When the [1-10]-oriented step edge on the (110) face of tantalum (Im-3m, #229) (unreconstructed, monatomic height) is calculated with LDA on rescaled PBEsol geometries (remark: the same calculation in r2SCAN+rVV10 missed its lab check), the ratio of step energies (this one's per length to that of the step along [001]) is 1.31 and the step formation energy per length (extrapolated to an isolated step from terraces 4.9 to 14.8 Å wide) is 200.1 meV/Å.
When the [1-10]-oriented step edge on the (110) face of nickel monoaluminide (Pm-3m, #221) (unreconstructed, monatomic height) is calculated with RPBE on rescaled PBEsol geometries (remark: the same calculation in r2SCAN+rVV10 missed its lab check), the ratio of step energies (this one's per length to that of the step along [001]) is 1.08 and the step formation energy per length (extrapolated to an isolated step from terraces 5.7 to 14.3 Å wide) is 111.9 meV/Å.